Relaxed structures from a DFT study of these cases:
- an O vacancy with 2 N in place of 2 O beside it near the interface of amorphous Al2O3 on ZnO(11-20)
- an O vacancy near the interface of amorphous Al2O3 on ZnO(11-20)

They can include metastable forms and reference structures, such as a clean host or a free molecule. Learned potentials proposed many of the starting structures, and made any amorphous part.

A periodic cell (Al50N2O136Zn64, charge +1, net moment 1 μB), relaxed in HSE06:
252
Lattice="11.2082 0 0 0 10.4233 0 0 0 24.4161" pbc="T T T"
Zn 7.529 2.71 0.268
O 3.936 7.175 0.514
O 9.689 1.748 0.595
Zn 3.834 5.173 0.629
O 7.571 10.055 0.58
Zn 9.565 10.214 0.578
O 7.57 4.623 0.706
O 3.783 2.083 0.844
Zn 1.871 2.637 0.799
O 1.874 4.635 0.76
O 9.487 7.294 0.838
Zn 1.989 7.923 0.767
Zn 7.647 7.935 0.813
O 2.002 9.823 0.793
Zn 3.745 0.075 0.915
Zn 9.325 5.265 0.944
O 6.738 2.096 2.19
Zn 4.848 7.822 2.249
Zn 6.745 0.14 2.29
Zn 10.373 2.54 2.254
O 4.75 4.661 2.288
Zn 6.658 5.218 2.259
O 4.892 9.812 2.313
O 10.407 9.785 2.322
Zn 1.054 10.417 2.344
O 1.061 1.982 2.401
Zn 4.894 2.694 2.384
O 10.43 4.538 2.369
O 1.144 7.196 2.436
O 6.702 7.216 2.354
Zn 10.501 7.833 2.422
Zn 1.057 5.244 2.477
Zn 7.643 2.641 3.844
Zn 9.508 0.002 3.933
O 9.501 1.98 3.923
O 7.617 4.612 3.923
O 3.947 7.221 3.911
O 7.642 9.808 3.883
Zn 3.941 10.421 3.944
O 3.94 1.984 3.952
Zn 2.063 2.589 3.983
O 2.059 4.569 4.005
Zn 3.909 5.244 3.962
Zn 9.49 5.188 3.993
O 9.52 7.168 3.997
Zn 7.654 7.821 3.954
Zn 2.083 7.853 4.014
O 2.068 9.823 3.965
O 6.749 1.978 5.505
Zn 10.479 2.588 5.513
Zn 4.885 7.808 5.547
O 4.889 9.785 5.542
O 10.481 9.776 5.53
Zn 6.752 10.42 5.525
O 1.14 1.972 5.615
Zn 4.884 2.607 5.56
O 4.863 4.588 5.565
O 10.479 4.566 5.58
Zn 1.138 5.194 5.628
Zn 6.735 5.207 5.558
O 1.154 7.175 5.624
O 6.749 7.185 5.59
Zn 10.49 7.796 5.582
Zn 1.135 10.416 5.576
Zn 7.704 2.572 7.11
O 7.703 9.772 7.134
O 9.572 1.945 7.152
O 3.972 1.962 7.188
Zn 2.104 2.581 7.218
O 2.099 4.558 7.23
O 7.694 4.552 7.163
Zn 3.962 5.192 7.203
Zn 9.563 5.176 7.206
O 3.981 7.171 7.195
O 9.574 7.154 7.215
Zn 2.112 7.796 7.221
Zn 7.711 7.796 7.182
O 2.101 9.774 7.173
Zn 3.966 10.404 7.151
Zn 9.568 10.389 7.153
Zn 10.55 2.571 8.719
O 10.533 9.733 8.75
O 4.931 9.76 8.745
O 6.795 1.927 8.758
Zn 4.934 2.581 8.781
O 10.53 4.541 8.812
O 4.912 4.559 8.829
Zn 6.78 5.172 8.78
O 6.807 7.146 8.833
Zn 4.941 7.787 8.796
Zn 10.56 7.757 8.79
Zn 1.175 10.399 8.782
Zn 6.796 10.368 8.771
O 1.207 1.958 8.886
Zn 1.195 5.156 8.866
O 1.218 7.139 8.87
O 9.625 1.901 10.341
Zn 7.782 2.56 10.293
O 2.146 9.734 10.344
O 7.766 9.685 10.342
Zn 3.992 10.412 10.322
O 4.038 1.969 10.418
O 7.738 4.553 10.377
O 9.668 7.082 10.444
Zn 7.805 7.68 10.403
Zn 2.212 7.769 10.432
Zn 9.601 10.349 10.352
Zn 2.176 2.568 10.505
O 2.144 4.554 10.489
Zn 9.623 5.092 10.468
Zn 4.016 5.172 10.457
O 4.079 7.147 10.457
Zn 10.757 2.389 11.843
O 4.931 9.767 11.91
O 10.639 4.396 12.023
Zn 10.623 7.704 11.999
O 10.615 9.805 11.964
Zn 1.337 10.311 12.038
O 6.797 2.421 12.051
Zn 4.804 2.558 12.127
Zn 4.927 7.697 12.145
Zn 6.834 9.689 12.074
O 1.379 1.833 12.216
O 4.909 4.609 12.178
Zn 6.886 4.583 12.162
Zn 1.269 5.107 12.191
O 1.318 7.168 12.176
O 6.942 7.616 12.286
O 2.678 9.449 13.229
O 8.088 0.048 13.302
Al 7.753 1.789 13.348
O 9.411 2.327 13.307
N 8.297 5.266 13.286
O 3.776 1.623 13.471
O 2.446 4.177 13.502
O 3.739 6.826 13.459
Al 9.699 9.734 13.538
Al 4.195 10.328 13.484
Al 8.015 7.078 13.638
Al 2.255 7.806 13.585
Al 9.937 4.421 13.723
Al 3.977 5.067 13.695
N 9.668 7.904 13.726
Al 2.17 2.318 13.973
O 0.133 5.548 14.328
O 0.503 2.945 14.437
O 5.522 9.856 14.455
O 10.795 0.252 14.559
O 6.883 1.829 14.871
Al 10.302 2.006 14.856
O 4.961 4.204 14.89
Al 10.855 7.132 14.931
O 1.102 8.217 14.942
O 9.425 3.741 15.271
Al 1.308 4.445 15.285
O 7.446 7.254 15.279
Al 6.83 0.03 15.387
O 2.166 0.645 15.497
Al 0.849 9.933 15.628
O 2.8 5.582 15.693
O 2.475 3.069 15.842
Al 6.132 3.107 15.916
O 8.478 9.756 15.867
Al 3.807 4.155 16.304
O 6.806 4.813 16.45
Al 6.277 6.523 16.439
O 4.892 7.667 16.352
O 10.133 6.975 16.503
O 10.039 1.771 16.603
Al 8.61 7.934 16.576
Al 3.07 1.518 16.824
O 0.32 4.512 16.834
O 4.615 2.615 16.886
Al 10.034 3.554 16.873
Al 3.44 6.736 17.034
O 6.248 10.393 17.065
Al 9.468 0.148 17.193
O 11.144 9.803 17.174
O 7.18 2.54 17.335
O 4.523 5.357 17.536
Al 4.974 9.088 17.636
O 1.731 6.832 17.712
O 7.288 7.216 17.739
O 3.74 10.383 17.676
Al 7.426 4.163 17.929
Al 0.192 5.95 17.985
O 9.075 8.877 18.12
O 9.146 4.362 18.183
Al 6.917 1.106 18.292
O 2.123 1.61 18.425
O 3.87 7.882 18.498
O 8.605 0.766 18.674
Al 10.916 8.981 18.805
O 2.783 4.133 18.936
Al 7.633 8.354 19.034
Al 2.738 0.088 19.128
Al 4.502 4.489 19.094
Al 1.316 3.044 19.165
O 10.711 7.213 19.152
Al 2.299 7.666 19.168
O 6.122 9.269 19.206
O 6.271 4.139 19.261
O 1.521 9.226 19.284
O 10.84 2.371 19.354
O 0.359 4.713 19.359
Al 9.959 3.939 19.779
O 6.224 1.502 19.981
Al 9.664 1.258 20.123
O 10.361 9.95 20.226
O 8.625 2.776 20.336
O 2.152 6.62 20.492
Al 5.644 10.315 20.549
Al 6.959 3.118 20.594
O 8.124 7.704 20.565
O 3.84 10.317 20.612
Al 2.349 4.802 20.719
Al 9.79 6.922 20.666
O 4.207 4.732 20.824
O 1.731 3.054 20.918
O 9.465 5.208 20.938
O 6.868 4.383 21.841
O 11.014 7.588 21.782
O 6.623 9.657 21.861
O 10.148 1.202 21.984
Al 10.868 9.951 21.965
O 1.364 0.169 22.053
Al 1.588 7.088 22.149
Al 1.637 1.964 22.237
Al 5.287 5.082 22.153
O 5.448 6.839 22.171
Al 7.087 7.767 22.167
Al 3.105 10.108 22.329
O 1.853 5.277 22.396
Al 8.646 4.936 22.548
O 2.919 8.271 22.52
O 3.299 1.574 22.715
O 8.461 6.771 22.828
O 8.771 3.287 23.118
Al 10.124 2.284 23.39
Al 4.559 7.93 23.408
O 10.161 9.22 23.427
O 0.679 2.767 23.525
O 4.625 4.161 23.525
O 4.502 9.811 23.544
O 6.115 1.568 23.628
O 10.309 5.304 23.603
Al 10.227 7.362 23.553
Al 6.354 10.161 23.621
Al 4.548 2.386 23.675
Al 0.85 5.095 23.791
O 6.37 8.253 23.828
O 0.87 6.99 23.919

A periodic cell (Al50N2O136Zn64), relaxed in HSE06:
252
Lattice="11.2082 0 0 0 10.4233 0 0 0 24.4161" pbc="T T T"
Zn 7.526 2.718 0.269
O 3.942 7.18 0.514
O 9.692 1.748 0.601
Zn 3.836 5.178 0.628
O 7.57 10.058 0.58
Zn 9.566 10.215 0.578
O 7.564 4.628 0.712
O 3.784 2.09 0.843
Zn 1.871 2.641 0.803
O 1.874 4.642 0.766
O 9.488 7.296 0.834
Zn 1.992 7.931 0.77
Zn 7.648 7.937 0.811
O 2 9.83 0.802
Zn 3.745 0.082 0.916
Zn 9.322 5.266 0.94
O 6.734 2.104 2.188
Zn 6.742 0.148 2.29
Zn 10.368 2.55 2.263
O 4.743 4.67 2.292
Zn 6.652 5.228 2.263
Zn 4.845 7.832 2.256
O 4.887 9.823 2.318
O 10.4 9.792 2.326
Zn 1.048 0.003 2.351
O 1.057 1.993 2.404
Zn 4.89 2.703 2.389
O 10.42 4.549 2.379
O 1.141 7.206 2.435
O 6.699 7.228 2.353
Zn 10.495 7.838 2.426
Zn 1.047 5.254 2.482
Zn 7.635 2.652 3.849
Zn 9.501 0.014 3.942
O 3.93 1.997 3.95
O 9.495 1.993 3.929
O 7.606 4.624 3.919
O 3.938 7.235 3.91
O 7.635 9.82 3.883
Zn 3.932 0.011 3.952
Zn 2.052 2.603 3.993
O 2.042 4.584 4.014
Zn 9.48 5.197 4.017
Zn 3.893 5.257 3.965
O 9.513 7.179 3.998
Zn 7.648 7.834 3.962
Zn 2.073 7.865 4.022
O 2.058 9.835 3.97
Zn 6.742 0.008 5.533
O 6.735 1.988 5.498
Zn 10.463 2.606 5.535
O 4.877 9.798 5.546
O 10.466 9.79 5.537
Zn 1.12 0.006 5.587
O 1.126 1.985 5.614
Zn 4.871 2.62 5.568
O 4.841 4.602 5.564
O 10.456 4.582 5.609
Zn 1.113 5.209 5.644
Zn 6.717 5.221 5.555
O 1.142 7.191 5.624
O 6.736 7.2 5.588
Zn 4.872 7.821 5.557
Zn 10.474 7.808 5.598
Zn 7.693 2.584 7.115
O 7.68 4.561 7.134
O 7.694 9.777 7.129
O 3.947 1.974 7.18
O 9.564 1.964 7.168
Zn 2.078 2.598 7.231
O 2.057 4.574 7.245
Zn 3.922 5.202 7.206
O 3.963 7.183 7.192
O 9.562 7.16 7.216
Zn 2.092 7.808 7.235
Zn 7.702 7.801 7.194
O 2.084 9.788 7.177
Zn 3.948 10.416 7.162
Zn 9.558 10.408 7.174
Zn 9.551 5.177 7.278
O 6.771 1.913 8.731
O 10.521 9.728 8.749
O 4.906 9.761 8.749
Zn 4.925 2.592 8.777
Zn 10.515 2.631 8.763
O 4.888 4.568 8.802
Zn 6.763 5.175 8.758
O 6.796 7.156 8.837
Zn 10.541 7.745 8.812
Zn 4.928 7.789 8.804
Zn 1.151 10.415 8.793
Zn 6.775 10.363 8.772
O 1.179 1.975 8.884
O 10.465 4.587 8.913
Zn 1.132 5.158 8.904
O 1.208 7.145 8.871
O 9.61 1.875 10.335
Zn 7.767 2.534 10.285
O 7.673 4.488 10.302
O 2.121 9.736 10.346
O 7.745 9.697 10.339
Zn 3.969 10.414 10.339
O 4.03 1.971 10.404
Zn 7.781 7.675 10.438
Zn 2.199 7.769 10.44
Zn 9.588 10.334 10.361
Zn 2.17 2.579 10.498
O 2.166 4.562 10.474
Zn 4.033 5.177 10.457
O 9.658 7.123 10.457
O 4.072 7.157 10.462
Zn 9.48 5.138 10.732
Zn 10.753 2.351 11.847
O 4.908 9.789 11.927
O 6.798 2.349 12.036
O 10.735 4.308 12.039
Zn 10.596 7.715 12.036
O 10.567 9.827 11.998
Zn 4.831 2.546 12.108
Zn 6.816 9.71 12.065
Zn 1.299 10.296 12.05
O 1.402 1.817 12.195
O 4.924 4.598 12.167
Zn 6.913 4.614 12.175
Zn 1.292 5.107 12.177
O 1.311 7.171 12.176
Zn 4.931 7.714 12.155
O 6.92 7.677 12.291
N 8.412 5.363 13.012
O 2.657 9.445 13.223
O 9.428 2.131 13.284
Al 7.745 1.758 13.354
O 7.993 10.406 13.419
O 3.786 1.631 13.46
O 2.472 4.176 13.489
O 3.743 6.82 13.451
Al 4.167 10.33 13.509
Al 8.056 7.023 13.581
Al 2.258 7.797 13.585
Al 9.675 9.751 13.606
Al 9.89 4.561 13.665
Al 4.002 5.064 13.681
N 9.692 7.926 13.778
Al 2.194 2.343 13.907
O 0.158 5.559 14.32
O 0.566 2.899 14.444
O 5.46 9.849 14.511
O 10.846 0.233 14.583
Al 10.337 2.004 14.817
O 6.875 1.825 14.871
O 4.971 4.196 14.884
Al 10.888 7.136 14.941
O 1.144 8.197 14.972
O 9.469 3.726 15.172
O 7.488 7.264 15.248
Al 1.319 4.422 15.269
Al 6.863 10.418 15.325
O 2.244 0.578 15.546
Al 0.894 9.919 15.642
O 2.812 5.573 15.682
O 2.498 3.058 15.853
Al 6.14 3.103 15.903
O 8.532 9.75 15.861
Al 3.819 4.151 16.295
O 4.921 7.642 16.347
O 6.812 4.815 16.442
Al 6.331 6.536 16.391
O 10.175 6.956 16.525
Al 8.649 7.938 16.546
O 10.036 1.788 16.575
Al 3.101 1.515 16.828
Al 10.021 3.573 16.8
O 0.317 4.509 16.806
O 4.638 2.622 16.901
Al 3.456 6.722 17.02
O 6.307 10.358 17.04
Al 9.501 0.162 17.176
O 11.172 9.815 17.188
O 7.194 2.541 17.326
O 4.506 5.335 17.545
Al 5.005 9.082 17.612
O 1.743 6.818 17.705
O 7.326 7.208 17.716
O 3.807 10.404 17.715
Al 7.426 4.163 17.919
Al 0.185 5.957 17.948
O 9.151 4.35 18.15
O 9.104 8.874 18.115
Al 6.939 1.092 18.259
O 2.141 1.602 18.436
O 3.875 7.887 18.475
O 8.628 0.766 18.663
Al 10.929 8.984 18.805
O 2.782 4.122 18.96
Al 7.658 8.345 19.012
Al 2.763 0.081 19.129
Al 4.503 4.467 19.088
Al 1.32 3.036 19.164
O 10.736 7.215 19.154
Al 2.309 7.656 19.153
O 6.142 9.249 19.199
O 6.278 4.136 19.257
O 0.355 4.709 19.329
O 1.541 9.221 19.291
O 10.854 2.358 19.37
Al 9.968 3.931 19.748
O 6.242 1.489 19.961
Al 9.671 1.253 20.118
O 10.371 9.946 20.235
O 8.636 2.774 20.331
O 2.17 6.616 20.49
Al 5.66 10.304 20.528
Al 6.967 3.108 20.576
O 8.137 7.699 20.556
O 3.857 10.311 20.623
Al 2.363 4.796 20.719
Al 9.807 6.917 20.651
O 4.221 4.718 20.826
O 1.722 3.059 20.929
O 9.474 5.201 20.922
O 6.878 4.371 21.834
O 11.021 7.575 21.784
O 6.629 9.656 21.856
O 10.148 1.2 21.994
Al 10.874 9.955 21.968
O 1.372 0.167 22.062
Al 5.3 5.076 22.148
Al 1.6 7.088 22.142
Al 1.64 1.962 22.24
O 5.457 6.834 22.169
Al 7.096 7.766 22.154
Al 3.117 10.108 22.325
O 1.867 5.28 22.4
Al 8.655 4.932 22.527
O 2.929 8.271 22.521
O 3.305 1.576 22.715
O 8.464 6.762 22.822
O 8.781 3.294 23.129
Al 10.129 2.284 23.395
Al 4.568 7.929 23.406
O 10.165 9.217 23.427
O 0.685 2.759 23.533
O 4.635 4.164 23.528
Al 10.231 7.357 23.548
O 6.119 1.57 23.628
O 10.318 5.308 23.603
O 4.508 9.811 23.551
Al 6.358 10.161 23.615
Al 4.552 2.389 23.674
Al 0.859 5.108 23.793
O 6.379 8.253 23.82
O 0.879 6.996 23.919

A periodic cell (Al50N2O136Zn64), relaxed in HSE06:
252
Lattice="11.2082 0 0 0 10.4233 0 0 0 24.4161" pbc="T T T"
Zn 7.533 2.721 0.25
O 3.942 7.179 0.511
O 9.708 1.753 0.567
Zn 3.837 5.177 0.609
O 7.571 10.066 0.575
Zn 9.569 10.22 0.574
O 1.87 4.639 0.739
O 7.569 4.635 0.683
O 3.789 2.097 0.83
Zn 1.872 2.641 0.777
O 9.49 7.307 0.829
Zn 1.99 7.929 0.765
Zn 7.646 7.947 0.817
O 2 9.83 0.797
Zn 3.743 0.087 0.922
Zn 9.325 5.276 0.937
O 6.735 2.109 2.173
Zn 10.365 2.546 2.248
Zn 6.654 5.226 2.244
Zn 1.044 0.001 2.348
Zn 6.739 0.152 2.29
O 4.742 4.672 2.276
Zn 4.842 7.831 2.26
O 4.883 9.824 2.322
O 10.393 9.796 2.327
O 1.056 1.993 2.377
Zn 4.889 2.704 2.383
O 10.415 4.548 2.37
O 1.135 7.205 2.428
O 6.698 7.227 2.351
Zn 10.489 7.842 2.435
Zn 1.045 5.252 2.462
Zn 7.63 2.651 3.842
O 3.921 1.995 3.936
O 9.491 1.991 3.915
O 7.599 4.624 3.907
O 3.929 7.234 3.91
O 7.625 9.818 3.881
Zn 3.918 0.007 3.956
Zn 9.492 0.01 3.953
Zn 2.042 2.6 3.978
O 2.034 4.583 3.999
Zn 9.475 5.196 4.011
Zn 3.887 5.254 3.954
O 9.506 7.18 4.004
Zn 7.637 7.83 3.971
Zn 2.06 7.86 4.026
O 2.042 9.833 3.973
Zn 6.724 0.001 5.532
O 6.723 1.984 5.484
Zn 10.448 2.598 5.533
Zn 6.708 5.217 5.55
O 1.112 1.98 5.595
Zn 4.858 2.615 5.561
O 4.831 4.598 5.554
O 10.444 4.578 5.604
Zn 1.103 5.205 5.633
O 1.125 7.188 5.626
O 6.724 7.197 5.596
Zn 4.857 7.816 5.567
Zn 10.454 7.803 5.621
O 4.856 9.794 5.553
O 10.445 9.786 5.555
Zn 1.101 10.422 5.595
Zn 7.676 2.575 7.106
O 7.665 4.554 7.133
O 7.667 9.769 7.129
O 3.93 1.967 7.168
O 9.546 1.953 7.162
Zn 2.06 2.591 7.217
O 2.048 4.569 7.234
Zn 3.913 5.199 7.2
O 3.942 7.18 7.2
O 9.543 7.158 7.245
Zn 2.067 7.803 7.249
Zn 7.677 7.794 7.221
O 2.052 9.783 7.194
Zn 3.92 10.408 7.171
Zn 9.534 10.392 7.205
Zn 9.536 5.173 7.272
O 6.753 1.908 8.722
Zn 4.903 2.578 8.77
Zn 10.494 2.599 8.767
O 4.872 4.558 8.799
Zn 6.746 5.168 8.763
Zn 4.897 7.787 8.824
O 10.475 9.728 8.799
O 4.865 9.76 8.766
Zn 1.11 10.399 8.819
Zn 6.744 10.351 8.775
O 1.159 1.963 8.861
O 10.463 4.564 8.895
Zn 1.126 5.159 8.889
O 1.176 7.146 8.883
O 6.764 7.144 8.859
Zn 10.503 7.749 8.863
O 9.582 1.855 10.346
Zn 7.756 2.557 10.258
O 7.698 4.522 10.306
O 7.703 9.636 10.311
O 4.004 1.96 10.393
Zn 3.998 5.176 10.444
O 2.055 9.737 10.393
Zn 3.907 10.399 10.36
Zn 2.144 2.58 10.466
O 2.129 4.564 10.475
O 9.64 7.111 10.523
O 4.025 7.156 10.478
Zn 7.751 7.627 10.485
Zn 2.142 7.771 10.472
Zn 9.538 10.299 10.455
Zn 9.528 5.119 10.675
Zn 10.708 2.35 11.858
O 4.849 9.758 11.943
O 6.791 2.413 11.998
Zn 6.759 9.68 12.03
Zn 4.832 2.538 12.082
O 10.682 4.314 12.057
O 4.923 4.603 12.132
Zn 10.5 7.758 12.146
O 10.482 9.802 12.102
Zn 1.194 10.282 12.115
O 1.366 1.83 12.152
Zn 6.931 4.616 12.184
Zn 1.232 5.127 12.182
O 1.246 7.173 12.209
Zn 4.905 7.695 12.171
O 6.894 7.64 12.371
O 7.97 0.055 13.22
N 8.347 5.306 13.188
Al 7.738 1.801 13.311
O 2.599 9.444 13.26
O 3.744 1.63 13.421
O 9.421 2.238 13.353
O 2.475 4.207 13.445
O 3.71 6.815 13.472
Al 4.116 10.326 13.528
Al 4.017 5.063 13.628
Al 2.221 7.785 13.596
Al 9.843 4.451 13.728
Al 8.003 6.978 13.707
Al 2.18 2.421 13.774
Al 9.534 9.777 13.846
N 9.626 7.913 13.933
O 0.58 2.88 14.432
O 0.144 5.49 14.37
O 5.435 9.892 14.521
O 10.951 0.229 14.562
O 6.799 1.888 14.793
Al 10.368 1.965 14.879
O 4.958 4.255 14.883
Al 10.883 7.066 14.983
O 1.132 8.124 15.013
Al 6.831 0.102 15.299
O 9.535 3.677 15.308
Al 1.304 4.369 15.32
O 7.452 7.171 15.423
O 8.597 10.185 15.548
O 2.333 0.402 15.697
Al 0.919 9.862 15.657
O 2.54 2.998 15.791
O 2.758 5.542 15.761
Al 6.159 3.12 15.896
Al 3.81 4.145 16.275
O 4.92 7.659 16.34
O 6.855 4.735 16.411
Al 6.185 6.388 16.516
O 10.242 6.696 16.599
O 10.188 1.711 16.65
Al 8.634 7.393 16.737
Al 3.14 1.502 16.827
O 4.663 2.666 16.92
Al 10.109 3.462 16.916
O 0.429 4.375 16.942
Al 3.433 6.742 17.01
O 6.367 10.333 17.02
Al 9.462 0.076 17.091
O 11.117 9.681 17.175
O 7.252 2.505 17.312
O 4.613 5.398 17.491
Al 5.02 9.104 17.576
O 1.741 6.853 17.746
O 3.923 0.052 17.801
O 8.828 8.787 17.817
Al 7.477 4.144 17.911
O 7.302 6.819 17.916
Al 0.216 5.931 17.979
Al 6.994 1.064 18.244
O 9.201 4.347 18.181
O 2.171 1.62 18.428
O 3.903 7.898 18.452
O 8.677 0.684 18.641
Al 11.079 9.004 18.827
O 2.809 4.18 18.857
Al 4.54 4.475 19.039
Al 7.591 8.24 18.972
Al 1.351 3.074 19.094
O 10.684 7.273 19.126
Al 2.829 0.139 19.159
O 6.294 4.093 19.229
Al 2.373 7.685 19.168
O 6.128 9.192 19.175
O 10.877 2.406 19.334
O 1.618 9.259 19.294
O 0.404 4.767 19.428
Al 9.992 3.956 19.786
O 6.292 1.451 19.942
Al 9.704 1.254 20.06
O 10.408 9.942 20.187
O 8.659 2.765 20.305
O 2.194 6.658 20.495
O 8.15 7.745 20.545
Al 5.685 10.279 20.503
Al 6.986 3.088 20.559
O 3.89 10.32 20.648
Al 2.339 4.827 20.662
Al 9.797 6.953 20.653
O 4.216 4.743 20.77
O 1.79 3.055 20.86
O 9.466 5.231 20.923
O 6.875 4.366 21.807
O 11.032 7.612 21.767
O 10.163 1.195 21.947
O 6.632 9.649 21.853
Al 10.888 9.948 21.946
O 1.384 0.178 22.034
Al 5.292 5.08 22.107
Al 1.605 7.098 22.145
Al 7.097 7.782 22.15
Al 1.657 1.982 22.192
O 5.462 6.839 22.159
Al 3.128 10.119 22.337
O 1.841 5.28 22.358
Al 8.648 4.944 22.528
O 2.933 8.281 22.529
O 3.305 1.584 22.711
O 8.47 6.782 22.805
O 8.785 3.292 23.093
Al 10.133 2.279 23.355
Al 4.574 7.932 23.408
O 10.174 9.231 23.417
O 0.686 2.787 23.476
O 4.627 4.171 23.493
Al 10.235 7.369 23.545
O 6.125 1.578 23.613
O 10.308 5.318 23.592
O 4.514 9.818 23.561
Al 6.359 10.167 23.611
Al 4.558 2.398 23.662
Al 0.85 5.088 23.761
O 6.381 8.255 23.819
O 0.88 6.992 23.905
